HSE06 on r2SCAN geometries predicts that an O atom (bonded to 2 In, 1 Ga and 1 Zn; 3.23 Å from the defect) at an O vacancy with one H 2.9 Å away (charge -1; as H on metal; the missing O was bonded to 2 In, 1 Ga and 1 Zn; the metals nearest to the vacant site are Ga at 1.4 Å, In at 2.0 Å, In at 2.2 Å, Zn at 2.4 Å and Ga at 3.2 Å) in In-Ga-Zn oxide (amorphous, 3:1:1 metal atomic ratio) (remark: such values missed their lab check; a learned potential made the glass; the structure isn't a minimum in HSE06; it may ionize in a larger cell; metals trap two of the electrons, and in HSE06 such forms are almost never as stable as charge +1) has a C_Q (e²qQ/h) of ¹⁷O of 3.42 MHz. HISS gives an O dangling bond (backed by one Al and one H) with added H near the interface of amorphous Al2O3 on monolayer WSe2 (0.8 Å into the amorphous Al2O3 from interface 2) (remark: one site in one model; a lower structure may be missing; not checked against measurements) an E_b relative to an isolated H atom (positive if bound), E_F at the valence-band maximum of monolayer WSe₂ of 4.19 eV, an atomic H binding energy (positive if bound), E_F at mid-gap of single-layer WSe₂ of 3.28 eV and a binding energy (positive if bound) relative to a free H atom, Fermi level at the CBM of monolayer WSe₂ of 2.37 eV. rev-vdW-DF2 gives the band of the rock of CH3 bonded to N (mixed with the antisymmetric N-C stretch of CH3 bonded to N; the 3rd highest in wavenumber of 3 such; 5 modes per cell) at the reacting site after the step SiMe2(NMe2)2 → SiMe2(NMe2)* + NMe2* on clean monoclinic HfO₂(1̄11) surface (1.3 nm² per periodic cell) (remark: not checked against measurements; the product may have lower forms) an IR intensity per cell with the field normal to the surface of 2.3 km/mol. ωB97M-V/SMD//B3LYP-D4 predicts that H₃PO₄ attack on a Si(OH)₃-OSi(OH)₃ cluster representing SiO₂ with Si–O bond rupture in aqueous medium (cluster-continuum, 1 added explicit waters, etchant at 1 M, addition–elimination via an adduct) (remark: this method missed its lab check) has an activation free energy at 25 °C (largest rise from the reactants or any earlier minimum) of 76.6 kJ mol⁻¹, a log10 of the Eyring rate constant per bond (s⁻¹) at 25 °C and 1 M etchant of -0.6 and a log10 of the dilute-limit bimolecular TST rate constant per bond in M⁻¹ s⁻¹ at 25 °C of 0.2. DFT-LDA predicts that an anatase cell of 16 TiO₂ units in which lead replaces 1 of the titanium atoms and fluorine replaces 2 of the oxygen atoms (lowest in energy of the arrangements tried, cell shape and volume relaxed) (remark: the same calculation in r2SCAN+rVV10 missed its lab check; the rutile cell can't hold a distortion that may lower it; these methods wrongly put other TiO2 phases below rutile) has an E − E_rutile of -92.3 meV per formula unit. r²SCAN gives an O atom (bonded to 2 In and 1 Ga; 3.37 Å from the defect) at an O vacancy (charge +2; the missing O was bonded to 2 In and 2 Ga; nearest metals In at 1.8 Å, Ga at 2.1 Å, In at 2.2 Å, Ga at 2.6 Å and Ga at 3.4 Å) in amorphous In-Ga mixed oxide with a molar In-to-Ga ratio of 2:1 (remark: not checked against measurements; a learned potential made the glass; includes a lasting rearrangement of the glass; without the cell's charged background, about 0.2 eV higher per unit of positive charge; with the core hole its sign may differ) an O 1s BE shift (initial state only) vs. mean O BE of the defect-free film of 0.14 eV and an initial-state O 1s core-level binding energy shift relative to the same atom in the defect-free structure of 0.33 eV. ωB97M-V/C-PCM//B3LYP-D4 gives H₂SO₄ attack on a MoO₂(OH)-OMoO₂OH cluster representing MoO₃ with Mo–O bond rupture in aqueous medium (microsolvated by 3 additional H2O, c(preassociated etchant) = 1 mol/L, entering ligand first adds to the metal center) (remark: this method missed its lab check; includes the metal's uptake of water; the metal may hold too few waters; forms with a further bridge, which can be much lower, were left out) a ΔG of the product complex vs. separated reactants (25 °C) of -12.9 kJ mol⁻¹. PBEsol (partly with r2SCAN force constants) + T-matrix gives interstitial Ti in diamond (C) (electrically neutral) (remark: not checked against measurements; from a small supercell, whose images affect the defect strongly) a lowest phonon scattering resonance frequency (sharp or broad) from phase-shift analysis of 9.9 THz.